Calculated properties

monoclinic PtS4Zr (space group C2/m, no. 12), ε_biax = +1.5% in the (100) plane by optB88-vdW => E_strained − E_unstrained 3.933 meV atom⁻¹, average of the two in-plane principal stresses (tension taken as positive) 1.987 GPa
InGaAl2O6 (space group Cm), +1.5% biaxial strain in the (100) plane by SevenNet-l3i5 (machine-learned potential) => E_strained − E_unstrained 3.907 meV atom⁻¹, average of the two in-plane principal stresses (tension taken as positive) 3.699 GPa